When the (100) surface of Ag2GeS2Te (Imm2) (4.1 Å film) is calculated with DFT (PBEsol), the calculated Eg is 1.1 eV.

We ran DFT (PBEsol) on In2Al6As3Sb5 (R3m) and found that its lattice parameter along the a axis is 4.294 Å and its unit-cell parameter c is 84.27 Å.

As measured, NpFe2Si2 (I4/mmm) has a = 3.87 Å (ThCr2Si2 type). When NpFe2Si2 (I4/mmm) is calculated with DFT (PBEsol), the lattice parameter along the a axis is 3.907 Å and the unit-cell parameter c is 9.282 Å.

When AgCu4Al2(100) surface (I4/mmm, No. 139) (film thickness 4.5 Å) is calculated with r2SCAN+D3(BJ)-ATM (remark: doubtful: it includes the strain energy of another functional's geometry), the surface energy γ is 1.9 J/m².

In experiments on HfO2 (phase not stated), the electron affinity is 2.5 eV. When hafnium dioxide(100) surface (Pbcn, No. 60) (film thickness 9.8 Å) is calculated with r2SCAN+D3(BJ), the electron affinity χ is 3.1 eV.

When a slab cut parallel to the (110) plane of TiRh8 (thickness ≈ 11 Å, indexed as {100} in the underlying cubic cell, Pd substituted for the outermost Rh) is calculated with DFT (PBEsol), the DOS within ~0.2 eV of EF is 1.100 states/eV per atom.

We ran HSE06 hybrid DFT on a neutral Zn-on-Ru antisite defect (ZnRu) in RuZnSn4 (I4/mcm, No. 140) (24-atom supercell, elemental reference states) (remark: doubtful: it includes the strain energy of another functional's geometry) and found that its formation energy is 3.3 eV.

When Pd4Au2Cu5 (C2/m, No. 12) is calculated with EAM (force field), the bulk modulus K is 146 GPa.

We ran PET-OMat-S (machine-learned potential) on PtPd3Te8 (P-3m1, No. 164) (remark: without LO-TO splitting) and found that its top zone-centre optical mode is 180 cm^-1.

When a neutral Sr-on-La antisite (site 3 of 3) in SrLa3Au4 (P4/mmm) (32-atom cell, from the pure elements) is calculated with r2SCAN meta-GGA, the formation energy is 0.1 eV.

When Y-site Sc (ScY) in Y2IrAl3 (P63/mmc, No. 194) (1/12 substitution) is calculated with optB88-vdW, the DOS within ~0.4 eV of EF is 0.588 states/eV per atom.

We ran r2SCAN meta-GGA on Hf2Ta2C3 (R3m) and found that its calculated Eg is 0.0 eV.

We ran DFT (PBEsol) on InAl2GaP3Sb (Pm, No. 6) (remark: doubtful: the gap is so narrow that the bands may be inverted) and found that its hole conductivity effective mass (directional harmonic mean) is 0.186 mₑ.

When A15 niobium-germanium (Pm-3n, No. 223) is calculated with WC, the DOS within ~0.4 eV of EF is 1.124 states/eV per atom.

Measurements on undoped HgS (P3121) find a band gap of 2.0 eV (red form). We ran r2SCANh on Te substituting for S in cinnabar (HgS) (P3221) (1 in 12) and found that its calculated largest spacing between adjacent energy levels near the Fermi level is 2.055 eV and its calculated energy separation between the highest filled and lowest empty states is 2.055 eV.

We ran r2SCAN meta-GGA on a neutral Sn vacancy (VSn) in Li2MnSnSe4 (I-4, No. 82) (32-atom supercell, elemental reference states) and found that its formation energy is 5.3 eV.